With HSEsol, we obtain for chalcopyrite AlCuTe$_{2}$ an average volume per atom of 27 Å3/atom.
With r2SCAN+rVV10, we obtain for Ga$_{3}$Cu$_{2}$Y in No. 191 a mass density of 7.38 g/cm^3, an energy relative to competing phases of 46 meV per atom, an E$_{coh}$ per atom of 4.06 eV/atom and a DOS at the Fermi level of 0.25 per eV per atom.
Calculations on Al$_{7}$Ge$_{8}$SbO$_{28}$ in No. 1 with HSE06 yield a computed E$_{g}$ of 4.6 eV.
With the study of a defect (r2SCAN, against HSE06's band edges), we obtain for an As atom occupying a S lattice site in HgAg$_{2}$SiSeS$_{3}$ in No. 8 a defect formation energy at mid-gap under the most favorable growth conditions of 0.93 eV and a defect formation energy at mid-gap on the lowest-energy site under the most favorable growth conditions of 0.93 eV.
With r2SCAN, we obtain for Pt$_{3}$LaAs(201) in No. 129 an OH adsorption energy (r2SCAN) of -0.73 eV, an OOH adsorption energy (r2SCAN) of 2.56 eV and an OH adsorption energy minus OOH adsorption energy with the r2SCAN meta-GGA functional of -3.291 eV.
With r2SCAN, we obtain for Ni$_{5}$Mn$_{3}$ in No. 65 a shear modulus μ of 95 GPa and an E-modulus of 240 GPa.
With r2SCAN, we obtain for the (100) surface of GaTi6N3 in P21/m a work function φ of 4.0 eV.
Calculations on GaSc$_{3}$O$_{6}$ in No. 206 with r2SCAN+rVV10 yield a shear modulus μ of 83 GPa and an E-modulus of 217 GPa.
Calculations on LuCo3CuB in P6/mmm with r2SCAN yield a formation energy from the elements of -0.2 eV/atom.
With r2SCAN, we obtain for Pd$_{2}$BiTe$_{3}$ in No. 4 a bulk modulus K of 74 GPa.
With r2SCAN+rVV10, we obtain for BiLa$_{6}$S$_{4}$(010) in No. 63 a surface energy per unit area of 1.1 J/m².
Calculations on interstitial N in Ti2SiC in P63/mmc with r2SCAN yield a binding energy of a single interstitial N atom of 1.31 eV, an effective volume of one added nitrogen atom of 5.6 Å3 and a net cell magnetic moment change ΔM for one added N atom of 0.00 μB.